First-principles data

In5 La1 Rh6 (Cmmm); DFT-PBEsol; Debye characteristic temperature from elastic data 274.9 K
As2 In5 Sb3 (Cm); SevenNet-l3i5 (machine-learned potential); Debye characteristic temperature from elastic data 174.0 K
Zr4N3O (Cmmm); DFT-r2SCAN; Debye characteristic temperature from elastic data 607.3 K
Ba3 Pb4 Zn2 (C2/m); PET-OMAD-S (machine-learned potential); Debye characteristic temperature from elastic data 153.8 K
Al1 In1 N2 (P4/mmm); SevenNet-0 (machine-learned potential); Debye characteristic temperature from elastic data 607.2 K
Pb2 Ru1 (I4/mcm); DFT-PBEsol; Debye characteristic temperature from elastic data 224.2 K
Pt4 S1 Se3 (Pm-3m); DFT-r2SCAN; Debye characteristic temperature from elastic data 229.5 K
Nb2S5 (C2/c); PET-OMAD-S (machine-learned potential); Debye characteristic temperature from elastic data 300.5 K
Ba1 O6 Sn1 Sr1 Ti1 (F-43m); DFT-PBEsol; Debye characteristic temperature from elastic data 566.4 K
Mo2 Ta3 W2 (P-1); DFT-PBEsol; Debye characteristic temperature from elastic data 330.1 K
Nb1 O10 V3 (Pm); PET-OMAD-S+D3(BJ) (machine-learned potential); Debye characteristic temperature from elastic data 457.3 K
PbSn3Te2Se2 (Cmmm); PET-OMAD-S (machine-learned potential); Debye characteristic temperature from elastic data 190.4 K